Calculated properties

Ca$_2$Mg$_2$Si$_3$Ge$_3$ (space group Pm, #6) / r²SCAN+D3(BJ) / volume per atom: 22.6 Å3/atom
VRuCoPt (space group Pmmm, #47) / r2SCAN meta-GGA (remark: doubtful: the cell and its end members may not have kept one structure) / mixing enthalpy with respect to P4/mmm VRuPt$_2$ and P4/mmm VRuCo$_2$: -28.92 meV/atom